First-principles data

unsupported 6-cation-layer Hf0.5Zr0.5O2 (111) slab cleaved from the monoclinic P21/c phase, Hf and Zr in alternate planes, bare, doped with 2 N for O and 1 O vacancy per 49 Å² cell, dopants in the second cation layer by r2SCAN+rVV10 (remark: not checked against measurements; includes a lasting rearrangement of the host) -> solution energy (taking up NH3 and giving off H2O) 2.930 eV per N, change on doping in the vacuum-level step (face near the dopants minus far face) -0.72 eV
a free-standing (100) film of 6 cation layers cut from β (C2/m) Ga2O3, indexed on a 12.2 × 3.0 × 5.8 Å cell, 2×1 cell, bare, doped with 2 N for O and 1 O vacancy per 35 Å² cell, dopants in the middle layers by PBEsol on r2SCAN+rVV10 geometries (remark: not checked against measurements) -> solution energy (taking up NH3 and giving off H2O) 1.945 eV per N, magnitude of the change on doping in the vacuum-level step 1.19 eV
a free-standing (111) film of 6 cation layers cut from polar orthorhombic (Pca21) HfO2, polar axis c, with 1 × (OH⁻ added on the positive face and H⁺ added on the negative face), doped with 2 N for O and 1 O vacancy per 45 Å² cell, dopants in the outermost cation layer at the polarization's negative face by r2SCAN+rVV10 (remark: not checked against measurements; includes a lasting rearrangement of the host) -> solution energy (taking up NH3 and giving off H2O) 2.493 eV per N
a free-standing (110) film of 6 cation layers cut from rutile (P42/mnm) TiO2, 2×1 cell, bare, doped with 1 N for O and 1 F for O per 38 Å² cell, dopants in the outermost cation layer by one-shot HSE06 on r2SCAN+rVV10 orbitals and geometries (remark: not checked against measurements) -> solution energy (taking up HF and NH3 and giving off H2O) 1.083 eV per N